DFT results

formula; space group; functional; result
triclinic Cu2HgGeSe2Te2; P1, triclinic; r2SCAN; volume 25.9 Å³ per atom
Y3SiC; Pm-3m; PBEsol; ΔE_f -0.54 eV atom⁻¹